When CaSc$_{2}$Pt$_{3}$ [P4/mmm] is calculated with mBEEF (remark: doubtful: it includes the strain energy of another functional's geometry), the energy of formation is -1.21 eV/atom. We ran MACE-MPA-0 (machine-learned potential) on ordered TaW$_{0.2}$Mo$_{0.8}$ [P4/mmm] and found that its bulk modulus is 277 GPa.